Simulation summary

scalar-relativistic ωB97M-V gives an isolated pair of neutral Ti and Te atoms (lowest electronic state found, spin-unrestricted) (remark: unlike r2SCAN's) a number of spin-up minus spin-down electrons with the atoms 1.1 Å apart of 0.00, a number of spin-up minus spin-down electrons with the atoms 1.3 Å apart of 2 and a number of spin-up minus spin-down electrons with the atoms 1.4 Å apart of 2.